NbGa3(001) (I4/mmm) grown on NaMgF3(010) (Pnma) by r2SCAN+rVV10 → shortest distance across 2.35 Å, interface dipole 1.33 eV
Si1−xGex (x = 0.25)/Si0.75Ge0.125Sn0.125 heterojunction, coherently strained to (001)-oriented Ge by HSE06 with spin–orbit coupling → electron barrier from the first layer into the second 0.190 eV, hole barrier from the first layer into the second -0.0426 eV, theoretical first layer's gap 0.537 eV, theoretical second layer's gap 0.684 eV
In(101)/monolayer arsenene by r2SCAN+rVV10 with HSE06 band edges (remark: this method failed a lab check: a barrier's change between two contacts, against spectra) → electron barrier 0.547 eV, hole barrier 1.56 eV
Pr2O2Se(0001) (P-3m1)/Al2O3(0001) (R-3c) stack by r2SCAN+rVV10 with HSE06 band edges (remark: 4f levels left out) → valence offset (film less substrate) 2.02 eV, conduction offset (film less substrate) -3.17 eV
Au(110) (Fm-3m) grown on Cu2MgSiS4(010) (Pmn2_1) by r2SCAN+rVV10 (remark: this method failed a lab check: work of separation) → work of separation 0.896 J/m²
Na2S(111) (Fm-3m)/CuInS2(110) (I-42d) stack, fit 2 by r2SCAN+rVV10 with HSE06 band edges → valence offset (film less substrate) -1.04 eV, conduction offset (film less substrate) 1.36 eV
ThP(100) (Fm-3m) grown on Ba2Nb5O9(001) (P4/mmm) by r2SCAN+rVV10 → work of separation 2.27 J/m², shortest distance across 2.50 Å, contact potential -0.176 eV
ScAs on AlGaAs2(001) by r2SCAN with HSE06 band edges (remark: this method failed a lab check: a barrier's change between two contacts on one III–V crystal; this method failed a lab check: a barrier's change between two nitrides or other such compounds on Si or Ge) → electron barrier 1.32 eV, hole barrier 0.420 eV
ZnGeO3(0001) (R-3)/MgAl2C2(0001) (P-3m1) stack by r2SCAN+rVV10 with HSE06 band edges → valence offset (film less substrate) -3.51 eV, conduction offset (film less substrate) -1.57 eV
Pr2O3(110) (Ia-3)/BaSnO3(110) (Pm-3m) stack by r2SCAN+rVV10 with HSE06 band edges (remark: 4f levels left out) → valence offset (film less substrate) 0.729 eV, conduction offset (film less substrate) 3.19 eV
HfRb2S3 (Pnma) by r2SCAN → shear modulus 12 GPa, Young's modulus 31 GPa
R3m InGaZnO4(11-20) on P42/mnm MgF2(110) by r2SCAN+rVV10 with HSE06 band edges → valence offset (film less substrate) 3.28 eV, conduction offset (film less substrate) -3.36 eV
In5TlS6 (P2_1/m) by HSE06 with spin-orbit coupling where it matters, at 300 K → density-of-states mass of the holes in HSE06 0.70 mₑ
P-3m1 La2O3(01-11) on P-3m1 Ge2Sb2Te5(0001) by r2SCAN+rVV10 → work of separation 0.373 J/m², shortest distance across 3.09 Å, interface dipole -0.274 eV
Fm-3m Co2MnGe(100) on P4/nmm LaCuOSe(102) by r2SCAN+rVV10 with HSE06 band edges (remark: this method failed a lab check: a barrier's change between two metals on one substrate) → electron barrier 1.48 eV, hole barrier 1.14 eV
TaB(010) (Cmcm)/BaTiO3(100) (P4mm) interface by r2SCAN+rVV10 with HSE06 band edges (remark: this method failed a lab check: a barrier's change between two metals on one substrate) → electron barrier 0.0908 eV, hole barrier 3.19 eV
Zr2InN(0001) (P6_3/mmc)/ScAl3C3(0001) (P6_3/mmc) interface by r2SCAN+rVV10 with HSE06 band edges (remark: this method failed a lab check: a barrier's change between two metals on one substrate) → electron barrier 0.614 eV, hole barrier 0.116 eV
NiGe(001) (Pnma) grown on CaWO4(001) (I4_1/a) by r2SCAN+rVV10 → shortest distance across 2.14 Å, interface dipole 0.791 eV
P63/mmc Cr2AlC(0001) on Pm-3m ScAl3(111) by r2SCAN+rVV10 → work of separation 4.73 J/m², shortest distance across 2.64 Å, contact potential 0.316 eV
SnNb5 (Cmmm) by r2SCAN → volume 18.5 Å³/atom
Ge(110) (Fd-3m) grown on Pb2OClF(010) (Cmme), fit 2 by r2SCAN+rVV10 → work of separation 0.570 J/m², shortest distance across 2.38 Å, interface dipole -0.198 eV
Hf2Te (P6_3/mmc) by r2SCAN → mass that the first step takes up as Mg 5.0 %
CoSi2(111) (Fm-3m) grown on YScO3(110) (Pnma) by r2SCAN+rVV10 (remark: this method failed a lab check: work of separation) → work of separation 1.41 J/m²
Sc2O3(100) (Ia-3)/SrTe(100) (Fm-3m) stack by r2SCAN+rVV10 with HSE06 band edges → valence offset (film less substrate) -3.03 eV, conduction offset (film less substrate) 0.456 eV
GaP(110) (F-43m)/GeSe(001) (Pnma) stack by r2SCAN+rVV10 with HSE06 band edges → valence offset (film less substrate) -0.239 eV, conduction offset (film less substrate) 0.642 eV
BN on ZnPS3 by HSE06 with r2SCAN's spin-orbit shift → theoretical lower sheet's gap 3.43 eV, theoretical upper sheet's gap 5.65 eV
GdSi2 on top of Si(001) by r2SCAN → interface energy 0.771 J/m²
scandium oxide (R-3c) by r2SCAN → net moment 0.00 μB/atom
Ag(111)–Ti-terminated CaTiO3(010) interface by r2SCAN+rVV10 with HSE06 band edges → electron barrier 0.413 eV
C(0001) (P6_3/mmc)/GaSe(0001) (P6_3/mmc) interface by r2SCAN+rVV10 with HSE06 band edges (remark: this method failed a lab check: a barrier's change between two metals on one substrate) → electron barrier 0.904 eV, hole barrier 0.889 eV
TaZr2C2 (C2/c) by r2SCAN → volume 14.8 Å³/atom
Rh on GaSb(110) by r2SCAN → interface energy -0.354 J/m²